Computed values

Calculations on K2GaF5 [P4/mmm] with r2SCAN meta-GGA yield an electron band mass of 0.59 mₑ. Calculations on LaIrSiN [P4/nmm] with GGA-PBEsol yield a volume of 16.3 Å3/atom. With r2SCAN meta-GGA, we obtain for tungsten semicarbide [I4/mcm] an a-axis length of 5.270 Å, a c-axis lattice parameter of 5.149 Å, a mass density of 17.63 g/cc, a mean nearest-neighbour (NN) spacing of 2.328 Å and an average distance between C and its 10 nearest neighbours of 2.377 Å. Experimentally, W2C (hexagonal (L'3), P63/mmc) has a density of 17.34 g/cm³ (X-ray density). Calculations on Ga2InYN4 [I-4] with PET-OMat-S (machine-learned potential) yield a polycrystalline shear modulus in the Voigt-Reuss-Hill approximation of 52.13 GPa, a Young's modulus E in the Hill approximation of 138.4 GPa, an elastic stiffness c11 of 189.4 GPa, an elastic stiffness c12 of 111.0 GPa, an elastic stiffness c13 of 112.6 GPa and an elastic stiffness c33 of 157.2 GPa.